Simulation summary

r2SCAN, on the structure from HSE06 gives trigonal Rb2LiScB2O6 (#164) an ε∞ (r2SCAN) of 3.09.
r2SCAN, on the structure from HSE06 gives LiHgCO3 (P-1) an ε∞ (r2SCAN) of 3.27.
r2SCAN, on the structure from r2SCAN predicts that rhombohedral BaTeO3 (#160) has an ε∞ (r2SCAN) of 4.46.
r2SCAN, on the structure from r2SCAN+rVV10 gives tetragonal Be2LiKF6 (#88) an ε∞ (r2SCAN) of 1.78.
r2SCAN, on the structure from HSE06 gives trigonal MoAs2Te2 (#156) an ε∞ (r2SCAN) of 10.88.
r2SCAN, on the structure from r2SCAN+rVV10 predicts that triclinic NaPF6 (#1) has an ε∞ (r2SCAN) of 1.63.
r2SCAN, on the structure from HSE06 gives monoclinic Na2H4O6 (#12) an ε∞ (r2SCAN) of 1.94.
r2SCAN, on the structure from r2SCAN+rVV10 predicts that monoclinic TiNa2Se3 (#12) has an ε∞ (r2SCAN) of 9.16.
r2SCAN, on the structure from HSE06+D3 predicts that hexagonal SbCl3 (#194) has an ε∞ (r2SCAN) of 3.66.
r2SCAN, on the structure from r2SCAN predicts that Zn19Si9O36(SO4) (P1) has an ε∞ (r2SCAN) of 3.17.